Within HSE06-D3(BJ)//r2SCAN+rVV10, the reaction [C4H9S]* + LaCp3 → C5H5* + [C4H9S]La(C5H5)2* (LaCp3 = tris(cyclopentadienyl)lanthanum) at a full inhibitor layer of butanethiol (bound by BuSH + OH* → C4H9S* + H2O; 3.3 per nm²) on amorphous HfO2 with 6.7 OH/nm² (1.19 nm² supercell) (remark: not checked against measurements; in the adsorbed product the ligand only bridges to the surface; one patch of a glass that a learned potential made) is found to have a ΔEr for forming the adsorbed products from the non-interacting reactants of -0.52 eV. The reaction [CH3O]* + Mo(CO)6 → [CH3O]Mo(CO)5* + CO at a full inhibitor layer of trimethoxy(phenyl)silane (bound by SiPh(OMe)3 → SiC8H11O2* + CH3O*; 1.1 per nm²) on clean TiN (100) facet (1.78 nm² supercell) was studied in rev-vdW-DF2//r2SCAN+rVV10 (remark: not checked against measurements), where its ΔEr for forming the adsorbed products from the non-interacting reactants equals 0.73 eV.